Computed values

| crystal | symmetry | theory | mean ε2 over 800–2500 nm (interband only, no Drude term) |
|---|---|---|---|
| Zr2CuAuGa2 intermetallic | P3m1 | r²SCAN | 24 |